Simulation summary

an O vacancy near the interface of SiO2 on the polar faces of GaN, 1.1 Å into the amorphous SiO2 from interface 2, the N face, (000-1), of GaN against SiO2, total charge 0, reaction: Si-Si + HF → Si-F + H-Si
functional: RPBE
remark: one path at one site in one model; more than one step, with one saddle converged; not checked against measurements
energy of the transition state relative to the neutral site alone and HF in the gas: 1.94 eV